Compound	Symmetry	System	Functional	Remark	Result
Si3CGe2	#156	Sb substituting for Si (Sb_Si) (next to 1 C), 1 out of 12	DFT-LDA	-	density of states within about 0.4 eV of the Fermi energy 0.172 states/eV per atom
CaBe2Ge2	P4/nmm	Ga substituting for Ge (4-fold site), 25% Ga	SCAN	-	density of states within about 0.4 eV of the Fermi energy 0.164 states/eV per atom
fcc copper	-	-	GGA-PBEsol	-	density of states within about 0.4 eV of the Fermi energy 0.330 states/eV per atom
IrCoNiSi6	#44	-	r²SCAN	-	density of states within about 0.4 eV of the Fermi energy 0.234 states/eV per atom
half-Heusler NiMnSb	#216	neutral vacant Sb site (Va_Sb), 24 atoms/cell	r²SCAN	-	density of states within about 0.4 eV of the Fermi energy 0.335 states/eV per atom; spin polarisation in the vicinity of the Fermi level 38.38 %; net spin magnetisation per cell 32.89 μB; maximum local spin moment 3.998 μB
WGeSi	#8	-	r²SCAN	-	density of states within about 0.4 eV of the Fermi energy 0.152 states/eV per atom
hcp cobalt	-	Zn substitutional (Zn_Co), 6.25% Zn doping	DFT-LDA	-	density of states within about 0.4 eV of the Fermi energy 0.936 states/eV per atom; spin polarisation in the vicinity of the Fermi level -59.88 %; net spin magnetisation per cell 23.64 μB; maximum local spin moment 1.600 μB
WTiSe2Te2	#187	-	rev-vdW-DF2	-	density of states within about 0.4 eV of the Fermi energy 0.549 states/eV per atom
CoPt3Si4	#6	-	AM05	-	density of states within about 0.4 eV of the Fermi energy 0.255 states/eV per atom
ordered TiS0.5Se1.5	#156	-	GFN1-xTB (tight binding)	doubtful: it relaxed to a cell whose proportions differ from the given one's by over 8%	density of states within about 0.4 eV of the Fermi energy 0.962 states/eV per atom
W2MoReSe8	#25	Cl substituting for Se (Cl_Se) (site 1 of 4), 1 out of 16	rev-vdW-DF2	-	density of states within about 0.4 eV of the Fermi energy 0.369 states/eV per atom
TiMoC	#156	-	r²SCAN	-	density of states within about 0.4 eV of the Fermi energy 0.513 states/eV per atom
BaPtP	#198	-	WC	-	density of states within about 0.4 eV of the Fermi energy 0.413 states/eV per atom
Bi3GaBr3	#221	-	r²SCAN	-	density of states within about 0.4 eV of the Fermi energy 0.484 states/eV per atom
Ti2PtNiSi2	#31	-	GGA-PBEsol	-	density of states within about 0.4 eV of the Fermi energy 0.475 states/eV per atom
HfNb2VC4	#160	neutral vacant vanadium site (Va_V), 32 atoms/cell	DFT-LDA	-	density of states within about 0.4 eV of the Fermi energy 0.344 states/eV per atom
TiW2B6	#166	neutral W on the Ti site (W_Ti), 36 atoms/cell	GGA-PBE	doubtful: the cell isn't fully relaxed	density of states within about 0.4 eV of the Fermi energy 0.405 states/eV per atom
TaSiCSn	#25	-	optB86b-vdW	-	density of states within about 0.4 eV of the Fermi energy 0.482 states/eV per atom
In2GaS4	#156	neutral vacant In site (Va_In) (4-fold site), 28 atoms/cell	DFT-LDA	doubtful	density of states within about 0.4 eV of the Fermi energy 0.118 states/eV per atom
GaAlNAs	#156	neutral Al self-interstitial (Al_i), 36 atoms/cell	GGA-PBE	-	density of states within about 0.4 eV of the Fermi energy 0.147 states/eV per atom
W2Ta2SeSTe6	Pm	-	GGA-PBEsol	-	density of states within about 0.4 eV of the Fermi energy 0.425 states/eV per atom; mixing enthalpy with respect to Pm WTaSeTe3 and Pm WTaSTe3 2.896 meV atom⁻¹
SrAl4	#139	-	GGA-PBEsol	-	density of states within about 0.4 eV of the Fermi energy 0.301 states/eV per atom
filled skutterudite LaFe4P12	-	-	DFT-LDA	-	density of states within about 0.4 eV of the Fermi energy 0.291 states/eV per atom
WSnSe4	#187	Bi substituting for Sn (Bi_Sn), 1 out of 4	PBE+D3(BJ)	-	density of states within about 0.4 eV of the Fermi energy 0.342 states/eV per atom
TiHfCN	#160	neutral Hf on the Ti site (Hf_Ti), 28 atoms/cell	MS2	-	density of states within about 0.4 eV of the Fermi energy 0.272 states/eV per atom
W3NbC3	Cm	-	GGA-PBEsol	-	density of states within about 0.4 eV of the Fermi energy 0.349 states/eV per atom
NbSnS2Se2	#10	P substituting for S (P_S), 1 out of 8	optB88-vdW	-	density of states within about 0.4 eV of the Fermi energy 0.331 states/eV per atom
RbC8	P6/mmm	N substituting for C (site 2 of 2), 4.17% N	GGA-PBE	-	density of states within about 0.4 eV of the Fermi energy 0.212 states/eV per atom
Cr3Si-type Ti3Pt	-	-	SCAN	-	density of states within about 0.4 eV of the Fermi energy 1.058 states/eV per atom
ScTi3N4	#166	Nb substituting for Ti (Nb_Ti) (site 1 of 2), 8.33% Nb doping	r2SCAN+D3(BJ)-ATM	-	density of states within about 0.4 eV of the Fermi energy 0.351 states/eV per atom
hexagonal silver(I) oxide	#164	Pb substituting for Ag (Pb_Ag), 1 out of 18	r²SCAN	-	density of states within about 0.4 eV of the Fermi energy 0.442 states/eV per atom
B2 CoAl	Pm-3m	-	GGA-PBE	doubtful: the average over energy may be far from the value at the Fermi level itself, and can even change the other way	density of states within about 0.4 eV of the Fermi energy 0.444 states/eV per atom